First-principles data

According to r2SCAN, K at an interstitial site (K_i) in o-HfO2 [Pca21] (in the energetically most favorable arrangement on its migration route) (remark: a rival form or path lies close; not checked against measurements) has a lowest principal value of the elastic dipole (positive if it expands the crystal) (charge +1, Fermi level at the valence band top) of 16.1 eV, a middle principal value of the elastic dipole (positive if it expands the crystal) (charge +1, Fermi level at the valence band top) of 26.3 eV and a highest principal value of the elastic dipole (positive if it expands the crystal) (charge +1, Fermi level at the valence band top) of 34.5 eV.